First-principles data

Q: What does rVV10 give for Y2GeCl2 (space group P-3m1)?
A: The V/N is 26 Å³ per atom.

Q: What does DFT-r2SCAN give for PbCd3Se3S (space group Cm)?
A: The heat of formation is -0.7 eV/atom.